Calculated properties

## MgNiTh2N4 (Pmm2, orthorhombic), +3% shear strain between [001] and [100]
r2SCAN meta-GGA results
average distance from each atom to its closest neighbor: 2.181 Å
d_min(Th–first shell): 2.282 Å
d_max from Th to its first coordination shell: 2.843 Å

## Sr2Cd2SiGe (P4mm, tetragonal), on the lattice of Sr2Mg2SiGe
r2SCAN meta-GGA results
average distance from each atom to its closest neighbor: 2.993 Å
average distance from the Cd site to its 4 nearest neighbors: 2.851 Å

## Mg3Ca (Pm-3m), on the lattice of Mg3Y
DFT (PBEsol) results
average distance from each atom to its closest neighbor: 3.272 Å
average distance from the Ca site to its 12 nearest neighbors: 3.272 Å

## HfMnRu2 (P4/mmm, tetragonal), on the lattice of NbMnRu2
r2SCAN meta-GGA results
average distance from each atom to its closest neighbor: 2.674 Å
average distance from the Hf site to its 14 nearest neighbors: 2.851 Å

## Sc2HfAlN (P4/mmm, tetragonal), on the lattice of Sc2TiAlN
r2SCAN meta-GGA results
average distance from each atom to its closest neighbor: 2.309 Å
average distance from the Hf site to its 2 nearest neighbors: 2.072 Å

## CdAl2Te4 (P-42m, tetragonal), on the lattice of ZnAl2Te4
r2SCAN meta-GGA results
average distance from each atom to its closest neighbor: 2.645 Å
average distance from the Cd site to its 4 nearest neighbors: 2.768 Å

## Li2TaBiO6 (R3), +1.5% biaxial strain in the (0001) plane, other dimensions held
r2SCAN meta-GGA results
average distance from each atom to its closest neighbor: 1.996 Å
d_min(Ta–first shell): 1.947 Å
d_max from Ta to its first coordination shell: 2.043 Å

## HfPtAg2 (I4/mmm, tetragonal), on the lattice of HfPtPd2
r2SCAN meta-GGA results
average distance from each atom to its closest neighbor: 2.810 Å
average distance from the Ag site to its 12 nearest neighbors: 2.829 Å

## NbRuSi (P4/nmm, tetragonal), on the lattice of NbCoSi
r2SCAN meta-GGA results
average distance from each atom to its closest neighbor: 2.437 Å
average distance from the Ru site to its 12 nearest neighbors: 2.567 Å

## HfZr2S3Se3 (P3m1, trigonal), on the lattice of TiZr2S3Se3
r2SCAN+rVV10 results
average distance from each atom to its closest neighbor: 2.585 Å
average distance from the Hf site to its 6 nearest neighbors: 2.596 Å

## Pt6AgSb (Fm-3m, cubic), on the lattice of Pt6CuSb
r2SCAN meta-GGA results
average distance from each atom to its closest neighbor: 2.798 Å
average distance from the Ag site to its 12 nearest neighbors: 2.798 Å

## Hf2TiC3 (I4/mmm, tetragonal), on the lattice of Hf2ZrC3
r2SCAN meta-GGA results
average distance from each atom to its closest neighbor: 2.277 Å
average distance from the Ti site to its 6 nearest neighbors: 2.312 Å

## zinc-blende BP (F-43m), +1.5% shear strain between [001] and [110]
r2SCAN meta-GGA results
average distance from each atom to its closest neighbor: 1.953 Å
d_min(P–first shell): 1.953 Å
d_max from P to its first coordination shell: 1.972 Å

## BeGaAlTe4 (I-4, tetragonal), +1.6% biaxial strain in the (001) plane, other dimensions held
HSE06 hybrid DFT results
average distance from each atom to its closest neighbor: 2.536 Å
d_min(Te–first shell): 2.490 Å
d_max from Te to its first coordination shell: 2.655 Å

## SnPbGe4 (Imm2, orthorhombic), +2.25% shear strain between [010] and [100]
r2SCAN meta-GGA results
average distance from each atom to its closest neighbor: 2.548 Å
d_min(Sn–first shell): 2.657 Å
d_max from Sn to its first coordination shell: 2.855 Å

## HfSiO4 (Pnc2), on the lattice of SiGeO4
r2SCAN meta-GGA results
average distance from each atom to its closest neighbor: 1.695 Å
average distance from the Hf site to its 6 nearest neighbors: 1.985 Å